Simulation summary

1. Al1 F6 Ga1 V1 (space group P312): r2SCAN + SOC magnetocrystalline anisotropy constant 0.047 MJ/m³, magnetocrystalline anisotropy energy 0.039 meV per magnetic atom, spin-only magnetisation 0.26 T